First-principles data

NaY₂PS₂ [P3̄m1, no. 164] was studied in DFT (r2SCAN), where its enthalpy of formation equals -2.05 eV atom⁻¹.
Within optB86b-vdW, YSbO₂I₂ [Cm, no. 8] is found to have an enthalpy of formation of -1.90 eV atom⁻¹.
Cd₂At₂IO₉(IO₃) [P2₁, no. 4] was studied in r2SCAN+D4, where its enthalpy of formation equals -0.66 eV atom⁻¹.
Within DFT (r2SCAN), HfMo2Al [Fm-3m] is found to have an enthalpy of formation of 0.09 eV atom⁻¹.
KBF4 [I41/amd] was studied in r2SCAN+rVV10, where its enthalpy of formation equals -3.25 eV atom⁻¹. In experiments on KBF4 (Pnma), the formation enthalpy is -1881.5 kJ/mol, or -3.2501 eV/atom (298 K).
YCoNi₂B₂ [Cmmm, no. 65] was studied in DFT-PBE, where its enthalpy of formation equals -0.48 eV atom⁻¹.
Within DFT (r2SCAN), CaCu₄Ga [P6̄m2, no. 187] is found to have an enthalpy of formation of -0.21 eV atom⁻¹.
Within DFT (r2SCAN), ScSiB3O8 [P21/c] is found to have an enthalpy of formation of -2.89 eV atom⁻¹.
Within DFT (r2SCAN), zirconium trifluoride [P4/n, no. 85] is found to have an enthalpy of formation of -3.69 eV atom⁻¹. In experiments on ZrF3 (phase not stated), the formation enthalpy is -1441.6 kJ/mol.
SrSnGeSe₄ [Ama2, no. 40] was studied in r2SCAN+rVV10, where its enthalpy of formation equals -0.95 eV atom⁻¹.
Zr2NCl2 [R-3m] was studied in rev-vdW-DF2, where its enthalpy of formation equals -1.93 eV atom⁻¹.
Within r2SCAN+D4, ZnMoTeO₆ [P2₁2₁2, no. 18] is found to have an enthalpy of formation of -1.71 eV atom⁻¹.